Simulation summary

Crystal & Space group & Theory & Result \\
\hline
Li2MnS2 & I212121 & r2SCAN & theoretical band gap 2.90 eV \\
YbZnPb & No. 186 & r2SCAN & volume 24.1 Å³/atom \\